Simulation summary

crystal  symmetry  system  method  mean distance from V to its 6 nearest neighbours [Å]
TaVNb₂N₄  #25  1:1 superlattice  DFT (LDA)  2.123